tetragonal SSe₂Zn₃ (I4̄m2) by r2SCAN -> directional harmonic mean hole mass ⟨1/m_h*⟩⁻¹ 0.342 m₀
CoPdPtNi2 (Pm), 1 + 1 superlattice by PBEsol -> density ρ 12.78 g cm⁻³, mean NN distance 2.526 angstrom, a-axis lattice constant 4.553 angstrom, cell length b 2.625 angstrom, c 10.51 angstrom, ∠(a, c) of the conventional cell 98.38 deg
O₂W, free-standing 2D crystal by PBE0@PBE -> electron affinity (EA) 4.22 eV
LiAgTa2O6 (R-3), 2 + 2 superlattice by HSE06@PBE -> computed bandgap 3.84 eV
MoSe₂, free-standing 2D crystal, two layers, turned 180°, Se over a hollow by HSE06@PBE -> computed bandgap 1.68 eV
Bi2Se3, sheet, two layers, turned 180°, Se over Bi by PBE+D4 -> electron affinity (EA) 5.05 eV
monoclinic BrClN₂Th₂ (P2₁/m), 2 + 2 superlattice by PET-MAD-S 1.6 (machine-learned potential) -> ΔE_f -2.39 eV/atom
MgCl2, sheet, two layers, parallel, Cl over a deeper Cl by PBE+D3(BJ) -> ionization energy 8.19 eV
tetragonal InMgNb₆ (P4̄m2), 2 + 2 superlattice by PBEsol -> volume 17.9 A^3/atom
tetragonal GeHfO₈SiZr (I4̄), 1 + 1 superlattice by PBEsol -> m_e* 2.53 m₀
NaSbSe2 (Pmmn) by r2SCAN -> computed bandgap 0.25 eV; vs measured: NaSbSe2 (Fm-3m): band gap = 1.3 eV (298 K, approximate)
monoclinic AlAs₂Co₂Cu₂Ga (Pm), 1 + 1 superlattice by SevenNet-l3i5 (machine-learned potential) (remark: doubtful: it relaxed to a cell whose proportions differ from the given one's by over 8%) -> ΔE_f -0.17 eV/atom